DFT results

With HISS, we obtain for Al12Nb3Ta (P2/m, no. 10) an electronic density of states near the Fermi level (within about 0.4 eV) of 0.119 states/eV per atom.
With GGA-PBEsol, we obtain for the (0001) surface of VAu3 (P63/mmc) (9.2 Å film) (remark: not the ground state) a mean distance to the closest neighbouring atom of 2.778 Å, a geometric slab thickness excluding atomic radii of 7.028 Å and a separation of the closest pair of atoms of 2.744 Å.
With HSE, we obtain for Cu substituting for Cr in Ta2CrC3 (P-3m1) (1 in 8) an electronic density of states near the Fermi level (within about 0.4 eV) of 0.182 states/eV per atom, a spin polarization P close to the Fermi level of -1.79 %, a total magnetization of the cell of 16.91 μ_B and a largest on-site spin moment of 2.528 μ_B.
Calculations on AlCoGe(100) surface (P4/nmm, no. 129) (7.8 Å film) with LDA yield a magnetic moment of 0.00 μB/atom.
Calculations on Ge substituting for Si in Sr2RuRhSi2 (P-4m2) (6.25% Ge) with GGA-PBEsol yield an electronic density of states near the Fermi level (within about 0.4 eV) of 0.534 states/eV per atom.
With HSE, we obtain for AgBiCl6Cs2(100) surface (I4/m, no. 87) (7.5 Å film) a computed band gap of 3.66 eV. Experimentally, bulk AgBiCl6Cs2 (elpasolite (double perovskite), Fm-3m) has a band gap of 2.77 eV (powder, indirect).
With r²SCAN, we obtain for Fe4Hf5Mo(110) surface (P4/mmm, no. 123) (8.8 Å film) a mean distance to the closest neighbouring atom of 2.697 Å, a geometric slab thickness excluding atomic radii of 6.875 Å and a separation of the closest pair of atoms of 2.673 Å.
Calculations on B substituting for Ge in stannite Cu2ZnGeS4 (I-42m) (1 in 4) with BEEF-vdW yield a ΔE_sub of 0.50 eV.